Crystal	Symmetry	Case	Theory	Result
AuAg9In2	P4/mmm, No. 123	neutral In vacancy, 24 atoms per supercell	DFT-PBEsol	average outward relaxation of the first-neighbor shell around the defect -0.043 Å; largest atomic shift in the host crystal 0.075 Å
LiAl	I41/amd, No. 141	Ga substitutional on Li, -0.75% (001) epitaxial strain, dopant fraction 1/16	PET-OMat-S (machine-learned potential)	substitution energy 0.72 eV